| formula | symmetry | case | functional | remark | result |
|---|---|---|---|---|---|
| α-Cd₃TeO₆ | - | - | DFT-r2SCAN | - | ε∞ (r2SCAN) 4.47 |
| TaRuPt₄Si | No. 123 | wavelength: 633, thickness: 10 | DFT-r2SCAN | - | reflectivity at 633 nm 57 %; −Re(ε)/Im(ε) at a wavelength of 633 nm 0.00; L* value 80; CIE a* 1; b* color value (+ yellow, − blue) -1; chroma 1 |
| ordered W₀.₂₅Mo₀.₇₅Te₁.₅Se₀.₅ | No. 187 | - | r2SCAN+D4 | - | atomic volume 24.5 A^3/atom |
| NaBe₂As₂ | No. 139 | - | r2SCAN+rVV10 | - | smallest principal plasma frequency ħω_p 0.52 eV; solar absorptivity of a planar surface 41 %; −Re(ε)/Im(ε) at a wavelength of 633 nm 0.08; reflectivity at 633 nm 69 %; luminous transmittance in daylight (10 nm film) 84 %; 633 nm reflectivity contrast between light polarizations 61 points |
| CaZn₂P₂ | No. 164 | - | DD-RSH-CAM with spin-orbit coupling | - | calculated difference between the lowest direct and fundamental band gaps (E_dir − Eg) in DD-RSH-CAM 0.53 eV |
| HoCrO4 | I41/a | - | a learned potential, quasi-harmonic to first order, on a structure that the potential relaxed and DFT didn't | - | αL (directional avg., 300 K, ML potential) 5.9 ppm/K; average coefficient of linear thermal expansion between 300 and 1000 K from a machine-learned interatomic potential 7.0 ppm/K; mean Grüneisen constant at 300 K using a machine-learned force field 1.04; αV KT (300 K, ML potential) 2.79 MPa/K; linear thermal expansion coefficient along the a axis at 300 K from a machine-learning potential 3.9 ppm/K; coefficient of thermal expansion in the b direction at 300 K calculated with a machine learning interatomic potential 3.9 ppm/K |
| Na₂TiO₃ | No. 44 | - | HSE06, of the electrons alone, at long wavelengths | - | birefringence δ 0.253; n 1.772 |
| Cs2Al[B(OH)4](OH)4 | P-4 | - | DFT-r2SCAN | - | magnetic moment per atom 0.00 Bohr magnetons per atom |
| Rb₂Li₂GeO₄ | No. 2 | - | DFT-HSE06 | - | static dielectric constant κ 9.6 |
| InOBr | No. 59 | - | r2SCAN+rVV10 with independent particles and HSE06's gap, where absorption reaches 1 per μm | by direct transitions alone, 0.25 eV above the indirect gap | threshold energy hν for an absorption coefficient of 1 per micron 3.57 eV |
| Ba₂AcN₂ | No. 164 | - | r2SCAN+rVV10 | - | theoretical density 6.11 g/cm3; decomposition energy (negative if stable) -1 meV atom⁻¹; E_coh per atom 4.50 eV/atom; electronic density of states at the Fermi level N(EF) 0.42 per eV per atom |
| ZrBeB | No. 109 | - | PBEsol, fully quasi-harmonic | - | mean linear thermal expansion coefficient at 300 K (full QHA, PBEsol) 6.7 ppm/K |
| CdSb₂S₃Br₂ | No. 164 | - | DFT-HSE06 | - | calculated energy band gap 1.11 eV |
| ordered Ga₀.₅Al₀.₅ICl | No. 5 | - | r2SCAN+D4 | - | magnetic moment per atom 0.00 Bohr magnetons per atom |
| CaCu₃Zn₂ | No. 191 | - | r2SCAN, harmonic | - | min ω_opt(Γ) (r2SCAN, < 0 if imaginary) 69 cm⁻¹; highest zone-centre mode frequency from r²SCAN, neglecting LO–TO splitting 249 cm⁻¹; minimum r2SCAN phonon frequency at cell-doubling zone-boundary points (negative if imaginary) 58 cm⁻¹; max. imag. phonon freq. (r2SCAN, listed as negative, 0 if none) 0 cm⁻¹; upper limit of the r2SCAN phonon spectrum 264 cm⁻¹; r²SCAN mean phonon frequency 150 cm⁻¹ |
| Si₂PF₁₁ | No. 156 | - | r2SCAN+rVV10 | - | magnetic moment per atom 0.00 Bohr magnetons per atom |